Simulation summary

Li3 S8 Sc3 Ti1 [R-3m, #166] by r²SCAN → m_h* (ab plane) 0.45 mₑ, hole mass parallel to the c-axis 3.7 mₑ
U2CmO6 [Cc, #9] by r2SCAN+U → m_h* along b 3.2 mₑ, hole effective mass m_h* at 2° from [001] 6.3 mₑ
MnGeO2Br [P21/m] by r2SCAN+U+rVV10 → m_h* along b 2.9 mₑ, m_h at 3° to the (001) plane normal 6.5 mₑ, m_h* (3° from a) 8.1 mₑ
CsGdMgTe3 [Cmcm] by r2SCAN+rVV10 → hole effective mass along a 0.27 mₑ, hole mass parallel to the c-axis 1.9 mₑ, m_h* along b 2.7 mₑ
Bi1 O6 Sn1 Ta1 [P-31c, #163] by r²SCAN → m_h* (ab plane) 0.67 mₑ, hole mass parallel to the c-axis 0.52 mₑ
Ca2 Np1 O6 Y1 [R3, #146] by r²SCAN → m_h* (ab plane) 38 mₑ, hole mass parallel to the c-axis 31 mₑ
Cr5 K1 S8 [C2/m, #12] by r²SCAN → effective hole mass 14° away from the [10−1] direction 0.69 mₑ, m_h* along b 2.2 mₑ
wurtzite GaAs [P63mc] by r²SCAN → m_h* (ab plane) 0.47 mₑ, hole mass parallel to the c-axis 0.80 mₑ; vs observed: GaAs (F-43m): hole mass = 0.5 m_e (averaged); GaAs (zincblende, F-43m): hole mass = 0.45 m_e
Li3 Na1 O6 Te1 Zn1 [C2, #5] by r²SCAN → m*_h (∥ [10−1]) 5.1 mₑ, m_h* along b 6.6 mₑ, m*_h (∥ [101]) 6.7 mₑ
In1 O3 Sb1 [R-3, #148] by r2SCAN+rVV10 → m_h* (ab plane) 2.1 mₑ, hole mass parallel to the c-axis 4.8 mₑ
Se (elemental selenium) [C2/m, #12] by r2SCAN+rVV10 → hole effective mass m_h* at 15° from [001] 0.091 mₑ, m_h* along b 0.099 mₑ, m_h* (15° from a*) 1.4 mₑ; vs observed: Se (trigonal, P3121): hole mass = 1.4 m_e (density-of-states)
RbBF4 [Cmcm] by r²SCAN → hole effective mass along a 25 mₑ, m_h* along b 35 mₑ
C10H12ClN3O3S [Cc, #9] by r2SCAN+rVV10 → effective hole mass 3° away from the [101] direction 3.0 mₑ, m_h* along b 6.2 mₑ, effective hole mass 10° away from the [10−1] direction 22 mₑ
F1 Ho3 O10 Si3 [P2_1/c, #14] by r²SCAN → m_h* along b 2.9 mₑ, effective hole mass 11° away from the [10−1] direction 21 mₑ
RbC2O2 [C2/m] by r²SCAN → m_h* along b 1.9 mₑ, effective hole mass 27° away from the [10−1] direction 13 mₑ, effective hole mass 17° away from the [101] direction 27 mₑ
YGaO3 [C2/c] by r²SCAN → effective hole mass 13° away from the [10−1] direction 1.4 mₑ, m_h* along b 3.7 mₑ, effective hole mass 20° away from the [101] direction 5.2 mₑ
Ac2 Li1 O6 Ru1 [C2/m, #12] by r²SCAN → m_h* (4° from a*) 2.7 mₑ, m_h* along b 5.3 mₑ, hole effective mass m_h* at 4° from [001] 5.3 mₑ
In2Se3 (diindium triselenide) [C2/m, #12] by r2SCAN+rVV10 → effective hole mass 3° away from the [10−1] direction 0.38 mₑ, effective hole mass 17° away from the [101] direction 1.7 mₑ, m_h* along b 2.8 mₑ
Br6 Hg3 Se2 Zr1 [P2_1/c, #14] by r2SCAN+rVV10 → m_h* (2° from a) 1.4 mₑ, m_h* along b 3.4 mₑ, m_h at 2° to the (001) plane normal 5.3 mₑ
As2 Cs2 O8 Th1 [I4_1/amd, #141] by r²SCAN → m_h* (ab plane) 2.0 mₑ, hole mass parallel to the c-axis 15 mₑ
Cl2 Fr1 K1 O8 [R-3m, #166] by r²SCAN → m_h* (ab plane) 25 mₑ, hole mass parallel to the c-axis 21 mₑ
Be1 H6 Rb4 [Cm, #8] by r²SCAN → hole effective mass m_h* at 8° from [001] 2.4 mₑ, m_h* along b 3.8 mₑ, m_h* (8° from a*) 7.6 mₑ
FrK2Au3Bi2 [R-3m] by r2SCAN+rVV10 → m_h* (ab plane) 0.52 mₑ, hole mass parallel to the c-axis 0.21 mₑ
Ir1 O5 Sr2 [Pnma, #62] by r²SCAN → m_h* along b 1.3 mₑ, hole effective mass along a 6.8 mₑ, hole mass parallel to the c-axis 28 mₑ
Br6 Cs2 Li2 Sr1 [C2/m, #12] by r2SCAN+rVV10 → m_h* along b 1.2 mₑ, hole mass parallel to the c-axis 2.8 mₑ
Br1 Cu1 S3 [Pmna, #53] by r²SCAN → hole mass parallel to the c-axis 1.7 mₑ, m_h* along b 2.0 mₑ, hole effective mass along a 10 mₑ
O6 Sr2 U1 Zn1 [P2_1/c, #14] by r²SCAN → m_h* along b 1.1 mₑ, effective hole mass 10° away from the [10−1] direction 1.8 mₑ, effective hole mass 25° away from the [101] direction 2.2 mₑ
Mn1 Na2 S6 Sn2 [C2/m, #12] by r²SCAN → hole effective mass along a 1.6 mₑ, m_h* along b 4.5 mₑ
Na2O2 [P-62m] by r²SCAN → m_h* (ab plane) 5.2 mₑ, hole mass parallel to the c-axis 2.2 mₑ
C2H5N4O3PZn [C2/c, #15] by r2SCAN+rVV10 → m_h* (17° from a*) 3.1 mₑ, m_h* along b 3.6 mₑ
C8H16Au2N8Ni [C2/m, #12] by r2SCAN+rVV10 → m_h* along b 8.6 mₑ, m_h at 16° to the (001) plane normal 14 mₑ
Ag2 Bi2 Cs1 Rb3 [Pm, #6] by r2SCAN+rVV10 → m_h* along b 2.6 mₑ, effective hole mass 7° away from the [101] direction 2.7 mₑ, effective hole mass 12° away from the [10−1] direction 5.4 mₑ